crystal; space group; case; functional; remark; substitution energy [eV]
Ga₂SeTe₂; Cc, #9; selenium-site arsenic (As_Se), on 1 of 6 sublattice sites; TM; doubtful: it includes the strain energy of another functional's geometry; 1.51
YRh₃B₂; P6/mmm, #191; boron-site nitrogen (N_B), on 1 of 12 sublattice sites; DFT-HSE06; -; 2.79
CaGa₄O₇; C2/c, #15; gallium-site lead (Pb_Ga) (site 2 of 2), on 1 of 8 sublattice sites; DFT (LDA); doubtful: it includes the strain energy of another functional's geometry; 3.73
Ba2LaTaO6; R-3; Sr substituting for Ta, 1 in 4; r2SCAN+D3(BJ)-ATM; -; 9.76
fcc Cu; -; substitutional arsenic atom (As_Cu), on 1 of 27 sublattice sites; N12; doubtful; -0.15
Li2SrAg2P2; R-3m; S substituting for P, 1 in 8; DFT-PBEsol; -; -0.53
CaY2HfP4; P2/m; Sc substituting for Hf, 1 in 4; vdW-DF-cx; doubtful: it includes the strain energy of another functional's geometry; 0.02
C15 TaV₂; -; vanadium-site indium (In_V), on 1 of 16 sublattice sites; PET-OMat-S (machine-learned potential); -; 1.21
V4InC2Sb; P-6m2; Zn substituting for In, 1 in 4; DFT-r2SCAN; -; 0.21
ZrTiSnS₆; P3m1, #156; titanium-site tantalum (Ta_Ti), on 1 of 4 sublattice sites; rVV10; -; 0.78
Pd₃Bi₂S₂; C2/m, #12; palladium-site nickel (Ni_Pd) (site 2 of 3), on 1 of 12 sublattice sites; DFT-r2SCAN; -; 0.19
CaGe₂O₅; Pbam, #55; oxygen-site silicon (Si_O) (site 3 of 4), on 1 of 20 sublattice sites; DFT-r2SCAN; -; 4.96
Sc4BBr3Cl2; P-1; I substituting for Br (site 1 of 2), 1 in 9; MACE-MPA-0 (machine-learned potential); -; 0.88
MgRh₂; Fd3̄m, #227; rhodium-site iridium (Ir_Rh), on 1 of 16 sublattice sites; PET-MAD-S 1.6 (machine-learned potential); -; 0.01
Mg₂NiO₄; Imma, #74; nickel-site copper (Cu_Ni), on 1 of 4 sublattice sites; DFT-r2SCAN; -; 1.85
α-YC₂; -; carbon-site selenium (Se_C), on 1 of 16 sublattice sites; r2SCAN-L; doubtful: it includes the strain energy of another functional's geometry; 1.62
TaNbCo₃Al₃; P4mm, #99; cobalt-site ruthenium (Ru_Co) (next to 4 Al, 4 Co and 4 Ta), on 1 of 12 sublattice sites; SevenNet-l3i5 (machine-learned potential); -; -0.30
Au₂Ag₇; P6̄2m, #189; silver-site zinc (Zn_Ag) (11-fold site), on 1 of 21 sublattice sites; vdW-DF2; doubtful: it includes the strain energy of another functional's geometry; -0.13
paramontroseite VO₂; Pnma, #62; oxygen-site hydrogen (H_O) (site 1 of 2), on 1 of 16 sublattice sites; r2SCAN+rVV10; -; 3.83
Ti₂Rh₆B; Fm3̄m, #225; titanium-site zirconium (Zr_Ti), on 1 of 8 sublattice sites; DFT-HSE06; -; -0.70
Hg₂GeSe₄; I4̄, #82; mercury-site gallium (Ga_Hg) (site 2 of 2), on 1 of 10 sublattice sites; DFT-PBEsol; -; -0.16
PdAuO₂; P6₃/mmc, #194; gold-site copper (Cu_Au), on 1 of 8 sublattice sites; DFT-r2SCAN; -; -0.53
WCrFeAl; F4̄3m, #216; aluminum-site germanium (Ge_Al), on 1 of 8 sublattice sites; r2SCAN+rVV10; doubtful: the cells may be in different spin or electronic states, so their differences needn't come from the stated change; 1.15
Ta₃W₃Mo; R3m, #160; molybdenum-site rhenium (Re_Mo), on 1 of 4 sublattice sites; DFT-HSE06; -; -0.67